First-principles data

| Crystal | Space group | Case | Theory | Remark | E_form [eV] |
|---|---|---|---|---|---|
| AsIn3P2 | P3m1 | neutral In-on-P antisite (InP) (site 2 of 2), vs. pure elements, 24 atoms/cell | r²SCAN | doubtful: it includes the strain energy of another functional's geometry | 2.7 |